Simulation summary

RbNpCl4 (C2/c, #15) by r²SCAN+rVV10 -> nearest neighbours (Np–Cl) 2.84 Å, nearest neighbours (Rb–Cl) 3.30 Å
Li5BrO6 (C2/m, #12) by DFT-r2SCAN -> nearest neighbours (Br–O) 1.78 Å, nearest neighbours (Li–O) 2.01 Å
Cs2Hg2SnI4 (I4/mmm) by r²SCAN+rVV10 -> nearest neighbours (Hg–Sn) 2.96 Å, nearest neighbours (Sn–I) 3.12 Å, nearest neighbours (Cs–I) 3.90 Å
BaCr2Se4 (Pmmn, #59) by r²SCAN+rVV10 -> nearest neighbours (Cr–Se) 2.52 Å, nearest neighbours (Ba–Se) 3.13 Å
Ac2Sn2O7 (Fd-3m, #227) by DFT-r2SCAN -> nearest neighbours (Sn–O) 2.10 Å, nearest neighbours (Ac–O) 2.37 Å
Ba7EuIr2O12 (R32, #155) by DFT-r2SCAN -> nearest neighbours (Ir–O) 2.08 Å, nearest neighbours (Eu–O) 2.39 Å, nearest neighbours (Ba–O) 2.59 Å
K3LiCd2F9 (P-3m1) by DFT-r2SCAN -> nearest neighbours (Li–F) 2.02 Å, nearest neighbours (Cd–F) 2.12 Å, nearest neighbours (K–F) 2.88 Å
Rb2KPaI8 (P-1, #2) by r²SCAN+rVV10 -> nearest neighbours (Pa–I) 2.93 Å, nearest neighbours (K–I) 3.33 Å, nearest neighbours (Rb–I) 3.51 Å
ordered KIn0.5Ga0.5F3 (R-3, #148) by DFT-r2SCAN -> nearest neighbours (Ga–F) 1.90 Å, nearest neighbours (In–F) 2.64 Å, nearest neighbours (K–F) 2.65 Å
Na4SrGe2Se6 (C2, #5) by r²SCAN+rVV10 -> nearest neighbours (Ge–Se) 2.36 Å, nearest neighbours (Na–Se) 2.96 Å, nearest neighbours (Sr–Se) 3.12 Å
C26H26S2 (P-1, #2) by r²SCAN+rVV10 -> nearest neighbours (C–H) 1.08 Å, nearest neighbours (C–C) 1.38 Å, nearest neighbours (C–S) 1.75 Å
Sc2Ni3IrGe4 (P-4m2, #115) by DFT-r2SCAN -> nearest neighbours (Ni–Ge) 2.25 Å, nearest neighbours (Ir–Ge) 2.43 Å, nearest neighbours (Sc–Ge) 2.96 Å
AgCuZnF6 (C2/c, #15) by r²SCAN+U -> nearest neighbours (Cu–F) 1.91 Å, nearest neighbours (Zn–F) 2.00 Å, nearest neighbours (Ag–F) 2.08 Å
Rb3U4O12 (R-3m, #166) by r²SCAN+U -> nearest neighbours (U–O) 2.09 Å, nearest neighbours (Rb–O) 2.98 Å
BaCa2LaAu (P4/mmm, #123) by DFT-r2SCAN -> nearest neighbours (La–Au) 2.92 Å, nearest neighbours (Ca–Au) 2.98 Å, nearest neighbours (Ba–Ca) 4.17 Å
UZrSe4 (C2/m, #12) by r²SCAN+rVV10 -> nearest neighbours (Zr–Se) 2.68 Å, nearest neighbours (U–Se) 2.82 Å
La7Rh2Te2 (Cm) by DFT-r2SCAN -> nearest neighbours (La–Rh) 2.84 Å, nearest neighbours (La–Te) 3.31 Å
TiV2Te6 (C2/m, #12) by r²SCAN+rVV10 -> nearest neighbours (V–Te) 2.70 Å, nearest neighbours (Ti–Te) 2.74 Å
Ba20Ta8O39 (C2, #5) by DFT-r2SCAN -> nearest neighbours (Ta–O) 1.89 Å, nearest neighbours (Ba–O) 2.53 Å
SrNiSb (P63/mmc, #194) by r²SCAN+rVV10 -> nearest neighbours (Ni–Sb) 2.50 Å, nearest neighbours (Sr–Ni) 3.40 Å
KNaWS4 (P21/m, #11) by r²SCAN+rVV10 -> nearest neighbours (W–S) 2.18 Å, nearest neighbours (Na–S) 2.92 Å, nearest neighbours (K–S) 3.16 Å
ZrCrB4 (Pbam, #55) by DFT-r2SCAN -> nearest neighbours (B–B) 1.71 Å, nearest neighbours (Cr–B) 2.21 Å, nearest neighbours (Zr–B) 2.52 Å
C22H32CuF2N4O6 (P-1) by r²SCAN+rVV10 -> nearest neighbours (N–Cu) 2.01 Å
Co6InAs4 (P-6m2, #187) by DFT-r2SCAN -> nearest neighbours (Co–As) 2.32 Å, nearest neighbours (In–As) 2.86 Å